First-principles data

Calculations on a Zn atom (bonded to 4 O at 1.87 to 2.12 Å) in InGaZnO4 in a low-density amorphous state at 5.53 g/cm³ (defect-free, quenched sample 5) with LAK on r2SCAN geometries (remark: such values missed their lab check; a learned potential made the glass) yield a C_Q (e²qQ/h) of ⁶⁷Zn of -24.2 MHz.